We ran PBE+D3(BJ) on Ga4S3Se3 (space group P2/m) (on the lattice of In4S3Se3) and found that its calculated electronic band gap is 0.0 eV.
We ran PBE on Nb3TaCo12 (space group R-3m, no. 166) and found that its calculated electronic band gap is 0.0 eV.